Calculated properties

Si, Ge_{Si}–Fe_{i}, charge +1, spin 3/2, about Cs symmetry, nucleus: Si with 4 Si at 2.33 to 2.35 Å, 4.8 Å from the atom with the most spin by r2SCAN on HSE06 geometries -> net spin on the atom (in its Voronoi cell) 0.030 electrons
zinc-blende SiC, point defect Si_{i}, 3C polytype, charge +1, spin 1/2, about Cs symmetry, nucleus: Si with 3 C at 1.77 to 1.98 Å and 4 Si at 2.14 to 2.39 Å, part of the defect, 2.14 Å from the atom with the most spin by PBEsol on HSE06 geometries (remark: this charge is never the stable one; the state is in doubt) -> net spin on the atom (in its Voronoi cell) 0.029 electrons
m-HfO2, La_{Hf}–H_{i}, charge +1, spin 1/2, about C1 symmetry, nucleus: La with 7 O at 2.28 to 2.45 Å and 1 H at 2.85 Å, part of the defect, 2.34 Å from the atom with the most spin by PBEsol on HSE06 geometries -> net spin on the atom (in its Voronoi cell) 0.029 electrons